First-principles data

Crystal	Space group	Case	Functional	Remark	Calculated electronic band gap [eV]	experiment
KRbCdSiS4	No. 23	-	hybrid DFT (HSE06)	-	4.02	-
Rb2LiCrBr6	No. 164	(10-10) slab, 18.9 Å thick film	hybrid DFT (HSE06)	-	3.09	-
Na2CdSTe	No. 156	(11-20) slab, 9.1 Å thick film	hybrid DFT (HSE06)	-	2.61	-
Ga3SeS2	No. 8	-	HISS	-	2.58	-
YPd2Sb	No. 194	-	HSE03	-	0.00	-
Sc4RhInGa2	No. 166	-	HSE12s	-	0.00	-
La2PtPd2	Immm	(001) surface, 12.1 Å film	hybrid DFT (HSE06)	-	0.00	-
MgSc2O	R3m	-	DFT (r2SCAN)	-	0.00	-
Mn3Ni2	No. 123	(101) slab, 10.8 Å thick film	HSEsol	-	0.00	-
beta-tridymite SiO2	-	-	GW (G₀W₀@HSE06)	-	8.93	SiO2 (quartz, P3121): band gap 9.0 eV (approximate)
PbSnSSe	No. 8	(010) slab, 6.3 Å thick film	HISS	-	1.15	-
Ti2Se3	No. 167	-	hybrid DFT (HSE06)	doubtful	0.57	-